At the HSE06 ΔSCF on r2SCAN geometries level, an O atom (neighbours Ga at 1.83 Å (which has 4 O), Ga at 1.90 Å (4 O), In at 2.13 Å (6 O)) in amorphous In-Ga oxide (In:Ga = 1:1) (defect-free, quenched sample 6) (remark: not checked against measurements; a learned potential made the glass) shows a core-level O 1s binding-energy shift (relative to its element's mean in the defect-free film) of 0.15 eV.
According to LAK ΔSCF on r2SCAN geometries, an O atom (neighbours Ga at 1.82 Å (which has 4 O), Ga at 1.84 Å (5 O), Ga at 2.34 Å (4 O); 2.8 Å from the defect) at an O vacancy (charge 0; the missing O was bonded to 3 Ga; nearest metals Ga at 1.7 Å, Ga at 1.7 Å, Ga at 2.1 Å, Ga at 3.1 Å and Ga at 3.2 Å) in non-crystalline Ga2O3 (remark: not checked against measurements; a learned potential made the glass) has a core-level O 1s binding-energy shift (relative to its element's mean in the defect-free film) of -0.82 eV.
According to r2SCAN ΔSCF, an O atom (neighbours In at 2.06 Å (which has 5 O), In at 2.12 Å (6 O), In at 2.15 Å (6 O); 3.86 Å from the defect) at an O vacancy (charge +2; the missing O was bonded to 4 In; nearest metals In at 2.1 Å, In at 2.1 Å, In at 2.6 Å, In at 3.0 Å and In at 3.5 Å) in non-crystalline In2O3 (remark: not checked against measurements; a learned potential made the glass; without the cell's charged background, about 0.2 eV higher per unit of positive charge) has a core-level O 1s binding-energy shift (relative to its element's mean in the defect-free film) of -0.32 eV.
According to r2SCAN ΔSCF on HSE06 geometries, an O atom (bonded to 2 Si at 1.63 to 1.64 Å with an angle of 136°; 5.8 Å from the defect's centre; 1.5 Å into the amorphous SiO2 from the SiO2/HfO2 interface nearest the channel's lower face) at interstitial H (charge +1; 0.2 Å into the amorphous SiO2 from the SiO2/HfO2 interface nearest the channel's lower face) in a stack of HfO2/SiO2 on a (110)-oriented silicon substrate (remark: atoms' shifts narrowly missed their lab check; one small model of the interface) has a core-level O 1s binding-energy shift (relative to the mean line inside the amorphous SiO2 on the channel's upper face without the defect) of 0.26 eV.
According to HSE06 ΔSCF on r2SCAN geometries, an O atom (of a hydroxyl; neighbours Zn at 1.97 Å (which has 3 O), In at 2.13 Å (6 O), In at 2.36 Å (6 O); H at 1.048 Å; 1.05 Å from the defect) at interstitial H (charge -1; as a hydroxyl; nearest metals Zn at 2.4 Å, In at 2.6 Å, In at 2.6 Å, In at 2.7 Å and In at 2.9 Å) in In-Zn-O in the amorphous phase (In:Zn at. ratio 5:1) (remark: a learned potential made the glass; metals trap two of the electrons, and in HSE06 such forms are almost never as stable as charge +1; includes a lasting rearrangement of the glass; without the cell's charged background, about 0.2 eV higher per unit of positive charge) has a core-level O 1s binding-energy shift (relative to its element's mean in the defect-free film) of 0.39 eV.
According to HSE06 ΔSCF, an added O atom (bonded to 1 Si at 1.62 Å and 2 Hf at 2.04 to 2.29 Å; 1.1 Å into the amorphous HfO2 from the interface) at interstitial O (charge -2; 1.1 Å into the amorphous HfO2 from the interface) in a stack of amorphous SiO2 with an amorphous HfO2 overlayer (remark: atoms' shifts narrowly missed their lab check; one small model of the interface) has a core-level O 1s binding-energy shift (relative to the mean line inside the amorphous HfO2 without the defect) of -0.48 eV.
According to LAK ΔSCF on r2SCAN geometries, an O atom (neighbours Zn at 1.90 Å (which has 4 O), Zn at 1.91 Å (3 O), Zn at 1.94 Å (4 O), Zn at 2.07 Å (4 O); 3.23 Å from the defect) at an O vacancy holding two H (charge 0; as two H on metals; the missing O was bonded to 1 Ga and 3 Zn; nearest metals Ga at 1.8 Å, Zn at 2.0 Å, Zn at 2.7 Å, Zn at 2.8 Å and Zn at 3.1 Å) in Ga-Zn-O in the amorphous phase (Ga:Zn at. ratio 1:5) (remark: not checked against measurements; a learned potential made the glass) has a core-level O 1s binding-energy shift (relative to its element's mean in the defect-free film) of -0.01 eV.
According to PBEsol ΔSCF on HSE06 geometries, an O atom (bonded to 1 H at 1.01 Å, 1 Zn at 2.02 Å and 2 In at 2.12 to 2.41 Å; bonded to the added H; 6.6 Å into the amorphous In3GaZn2O8 from the other interface) at Sn on In's site with added H (charge +2; 7.1 Å into the amorphous In3GaZn2O8 from the interface) in a stack of amorphous In3GaZn2O8 with an amorphous Al2O3 overlayer (remark: atoms' shifts narrowly missed their lab check; one small model of the interface) has a core-level O 1s binding-energy shift (relative to the same atom without the defect) of 2.11 eV, an initial-state part of the O 1s shift (relative to the same atom without the defect) of 1.57 eV and a final-state (screening) part of the O 1s shift (relative to the same atom without the defect) of 0.54 eV.